Simulation summary

- O4Ti2V in Fdd2, (100) facet, 4.7 Å film: GGA-PBEsol surface energy 1.15 J/m2
- Cl6Li2MnPb in R-3: HISS polycrystalline shear wave velocity 1.977 km s⁻¹, ΘD (elastic) 227.7 K
- Hf3S2Se6Ti in C2, two-dimensional (2D) nanosheet, 1 layer: rev-vdW-DF2 formation energy from the elements -1.29 eV per atom
- F6MoNaTl2 in Fm-3m, In_Tl, 1 in 6: r2SCAN+rVV10 net spin magnetization integrated over the cell 9 Bohr magnetons, largest single-site spin moment (m_max) 1.963 Bohr magnetons